With r2SCAN, we obtain for the calcium palladium germanide CaPd2Ge2 (P4/nmm) a reflectivity (450 nm) of 49 %, a reflectivity (550 nm) of 68 %, a reflectivity (633 nm) of 72 % and a reflectivity (650 nm) of 73 %.
With r2SCAN, we obtain for the actinium iron cobalt boride AcFeCoB2 (I-4m2) a reflectivity (450 nm) of 39 %, a reflectivity (550 nm) of 43 %, a reflectivity (633 nm) of 48 % and a reflectivity (650 nm) of 49 %.
Calculations on Ba4Zn3Ge5 (P-6m2) with r2SCAN yield a reflectivity (450 nm) of 42 %, a reflectivity (550 nm) of 40 %, a reflectivity (633 nm) of 43 % and a reflectivity (650 nm) of 43 %.
With r2SCAN, we obtain for MgGaAl intermetallic (P-6m2) a reflectivity (450 nm) of 83 %, a reflectivity (550 nm) of 83 %, a reflectivity (633 nm) of 78 % and a reflectivity (650 nm) of 77 %.
With r2SCAN, we obtain for Y2Pt3Al intermetallic (P6_3/mmc) a reflectivity (450 nm) of 49 %, a reflectivity (550 nm) of 51 %, a reflectivity (633 nm) of 58 % and a reflectivity (650 nm) of 59 %.
Calculations on Ti2TaBi intermetallic (P4/mmm) with r2SCAN yield a reflectivity (450 nm) of 50 %, a reflectivity (550 nm) of 54 %, a reflectivity (633 nm) of 52 % and a reflectivity (650 nm) of 53 %.
Calculations on Y3Mg2Ru intermetallic (Cmmm) with r2SCAN yield a reflectivity (450 nm) of 52 %, a reflectivity (550 nm) of 54 %, a reflectivity (633 nm) of 53 % and a reflectivity (650 nm) of 53 %.
With r2SCAN, we obtain for La12Ru6In intermetallic (Im-3) a reflectivity (450 nm) of 55 %, a reflectivity (550 nm) of 57 %, a reflectivity (633 nm) of 61 % and a reflectivity (650 nm) of 61 %.